Computed values

Calculations on NiCo2Si2 (P3m1) with DFT (PBEsol) yield a room-temperature resistivity of 16 uOhm cm.
With r2SCAN meta-GGA, we obtain for Hf3NbPdIn (Pm) a calculated electronic band gap of 0.0 eV.
With DFT-LDA, we obtain for chalcopyrite BeSiN2 (I-42d) a formation energy of -1.6 eV/atom.
Calculations on lutetium monosilicide (Cmcm, #63) (at the lattice parameters of HfSi) with LAK (remark: doubtful) yield an average vF of 4.911 10⁵ m/s.
With DFT (PBEsol), we obtain for Al3 As4 In4 Sb3 (R3m, #160) (at the lattice parameters of In4Ga3Sb3As4) a lowest zone-centre optic mode frequency (negative when imaginary) of 23.72 1/cm.
With HSE06 hybrid DFT, we obtain for Bi4 O4 S3 (Amm2, #38) (remark: doubtful) a directionally averaged hole effective mass (harmonic mean) of 0.626 m₀.
With TM, we obtain for Cr1 Rh2 Sn1 (I4/mmm, #139) (uniaxially strained by +2% along [110]) a total magnetic moment per atom of 0.0 Bohr magnetons per atom.
Calculations on K2HfF4BrCl (Cm) with r2SCAN meta-GGA yield a mean clamped-ion dielectric constant of 2.370 and a directionally averaged long-wavelength refractive index of 1.540.
With r²SCAN+D4+SOC, we obtain for B1 In4 Sb5 (Imm2, #44) ((001) plane strained biaxially by +1%) a calculated electronic band gap of 0.0 eV.
With optB88-vdW, we obtain for cupric oxide (P4_2/mmc, #131) a D(E) averaged from about 0.2 eV below to about 0.2 eV above EF of 0.567 states/eV per atom and an average vF of 2.888 10⁵ m/s.
With r2SCAN meta-GGA, we obtain for Fe4 Hf1 Ru1 (F-43m, #216) an average volume per atom of 14 Å^3/atom.
Calculations on CsNbCl6 (R-3m) with r2SCAN meta-GGA yield a formation energy of -1.8 eV/atom.
With DFT (PBEsol), we obtain for Ge1 Pb5 Sn2 (Cmm2, #35) ((001) plane strained biaxially by +3%) a calculated electronic band gap of 0.0 eV.
With PET-OMat-S (machine-learned potential), we obtain for Ba2La2NaAgS6 (Amm2) a formation energy of -1.8 eV/atom.
With GFN1-xTB (tight binding), we obtain for InGa4AlAs6 (P3m1) (remark: without LO-TO splitting) a top zone-centre optical mode of 338 1/cm.
With rev-vdW-DF2, we obtain for Ge2 La1 Pt1 Sn1 (I4mm, #107) a formation energy of -0.6 eV/atom.
With PBE0-1/3, we obtain for Ag1 Cu1 Sc2 Se4 (I-4, #82) (external pressure of 4 GPa) a calculated Eg^dir of 3.919 eV.
With r2SCAN meta-GGA, we obtain for Au1 La2 O2 (I4/mmm, #139) (at the lattice parameters of Y2AuO2) an avg. NN distance rNN of 2.487 Å and a mean bond length between the La site and its 4 nearest neighbours of 2.300 Å.
Calculations on tetragonal CHN (I4mm) (at 3 GPa) with TASK yield a calculated Eg^dir of 7.499 eV.
With vdW-DF3-opt2, we obtain for Ba1 S2 Sn1 (Pm, #6) (remark: doubtful: it includes the strain energy of another functional's geometry) a formation energy of -1.5 eV/atom.
Calculations on Ag1 B2 Cu1 S4 (I-4, #82) with r2SCAN meta-GGA yield a formation energy of -0.4 eV/atom.
Calculations on CsRbPdCl4 (Pmmm) with N12 yield a calculated electronic band gap of 1.8 eV.
With rVV10, we obtain for tungsten oxytetrachloride (I4, #79) ((001) plane strained biaxially by -1%) (remark: without LO-TO splitting) a top zone-centre optical mode of 776 1/cm.
Calculations on Hf1 Mo1 P4 Ta2 (Pmm2, #25) with DFT (PBEsol) yield a formation energy of -1.0 eV/atom.